Simulation summary

| formula | symmetry | system | method | remark | top zone-centre optical mode [cm-1] |
|---|---|---|---|---|---|
| NbSe (niobium monoselenide) | P6$_{3}$/mmc | at the lattice parameters of NbS | PET-MAD-S 1.6 (machine-learned potential) | without LO-TO splitting | 302 |